Calculated properties

HSEsol predicts that a (001) slab of AgSbS<sub>2</sub> (silver antimony sulfide) [No. 13] (16.2 Å film) has an electron affinity (EA) of 3.97 eV.
PET-OMat-S (machine-learned potential) predicts that a neutral tin-site vacancy in Sc<sub>2</sub>ZnSnN<sub>4</sub> [No. 6] (32-atom cell, from the pure elements) has a formation energy of 6.67 eV.
HSE06 predicts that a neutral Mo-on-Nb antisite in ZrNbMoN3 [P-3m1] (48-atom cell) has a D(E) averaged from about 0.4 eV below to about 0.4 eV above E<sub>F</sub> of 0.328 states/eV per atom.
When undoped In2Ge2O7 (C2/m) is measured, the band gap is 4.43 eV. HSE06 gives molybdenum on the indium site in In<sub>2</sub>Ge<sub>2</sub>O<sub>7</sub> (indium germanate) [No. 141] (1 in 8) (remark: doubtful) a theoretical largest gap near E<sub>F</sub> of 1.338 eV.
r2SCAN gives SrMg<sub>4</sub>Ga<sub>2</sub>(100) surface [No. 65] (11.3 Å film) an E<sub>vac</sub> − E<sub>F</sub> of 3.73 eV.
HSE03 predicts that NiTa<sub>2</sub>F<sub>12</sub> [No. 2] has a maximum atom-resolved spin moment of 1.810 μ_B.
SevenNet-0 (machine-learned potential) predicts that a neutral Ge-on-Al antisite in BaAgAlGe2 [I-4m2] (25-atom cell, from the pure elements) has a formation energy of 0.35 eV.
PBEsol+DMFT predicts that the (010) surface of FeGeOS [P212121] (7.2 Å film) has a max. long-lived d moment (PM state) of 2.494 μ_B and a largest instantaneous d-shell moment m<sub>inst</sub> of 2.734 μ_B.